First-principles data

formula; symmetry; system; theory; nearest S–Al separation [Å]; nearest S–Sc separation [Å]; distance from S to the nearest ideal Al lattice site (vacant) [Å]; jump length λ of the sulfur atom [Å]
AlSc; Pm-3m, No. 221; S(i) diffusion, highest saddle point for 3D diffusion, S coordinated by 3 Al and 2 Sc, host Al displaced from lattice sites; r2SCAN; 2.18; 2.44; 1.10; 2.38